TPSS predicts that CoRh3 [Pm-3m] has a near-Fermi-level density of states (DOS, window half-width ≈ 0.2 eV) of 1.321 states/eV per atom, a Fermi velocity averaged over the Fermi surface of 3.770 10⁵ m/s, a spin polarization around the Fermi energy of -16.41 % and a highest spin magnetic moment among all atomic sites of 1.947 μ_B.

r2SCAN predicts that In3Se2S2 [C2/m] has a near-Fermi-level density of states (DOS, window half-width ≈ 0.2 eV) of 0.184 states/eV per atom.

HSE06 gives Sn2NiAuPd [P3m1] (biaxially strained by +0.5% in the (10-10) plane) a near-Fermi-level density of states (DOS, window half-width ≈ 0.2 eV) of 0.270 states/eV per atom, an E_strained − E_unstrained of 0.491 meV/atom and a mean in-plane stress σ_∥ (positive = tensile) of 0.783 GPa.

rMS-RPBEl predicts that PtMnTaTi [F-43m] has a near-Fermi-level density of states (DOS, window half-width ≈ 0.2 eV) of 1.101 states/eV per atom and a Fermi velocity averaged over the Fermi surface of 3.110 10⁵ m/s.

PBEsol gives NiMgO2 [I41/amd] (remark: not the ground state) a near-Fermi-level density of states (DOS, window half-width ≈ 0.2 eV) of 0.270 states/eV per atom, a spin polarization around the Fermi energy of -24.76 %, an arithmetic mean of the Voigt and Reuss shear moduli of 97.35 GPa, a Hill-averaged Young's modulus of 247.2 GPa, a second-order elastic constant C11 of 309.5 GPa and a second-order elastic constant C12 of 111.1 GPa.

HSE06 gives PtLaSi [I41md] (biaxially strained by -1.5% in the (001) plane) a near-Fermi-level density of states (DOS, window half-width ≈ 0.2 eV) of 0.453 states/eV per atom and a mean in-plane stress σ_∥ (positive = tensile) of -2.413 GPa.

r2SCAN gives Ni2LaMgSb2 [P-3m1] a near-Fermi-level density of states (DOS, window half-width ≈ 0.2 eV) of 0.508 states/eV per atom.

LDA predicts that Sn2S [P63/mmc] has a near-Fermi-level density of states (DOS, window half-width ≈ 0.2 eV) of 0.379 states/eV per atom.

r2SCAN gives Au8CuCo [Cmmm] (remark: not the ground state; doubtful) a near-Fermi-level density of states (DOS, window half-width ≈ 0.2 eV) of 0.249 states/eV per atom.

EV93 predicts that In5N2PAs2 [R3m] (biaxially strained by +1.6% in the (0001) plane) has a near-Fermi-level density of states (DOS, window half-width ≈ 0.2 eV) of 0.077 states/eV per atom.

LDA gives Y5SbP4 [Immm] (under +2.25% shear between [010] and [001]) a near-Fermi-level density of states (DOS, window half-width ≈ 0.2 eV) of 0.134 states/eV per atom.

r2SCAN+rVV10 predicts that Mn2CoIn [F-43m] (-0.5% biaxial strain in the (111) plane) (remark: not the ground state) has a near-Fermi-level density of states (DOS, window half-width ≈ 0.2 eV) of 0.688 states/eV per atom, a Fermi velocity averaged over the Fermi surface of 3.373 10⁵ m/s, a spin polarization around the Fermi energy of -41.40 %, a highest spin magnetic moment among all atomic sites of 3.761 μ_B, an E_strained − E_unstrained of 0.327 meV/atom and a mean in-plane stress σ_∥ (positive = tensile) of -1.146 GPa.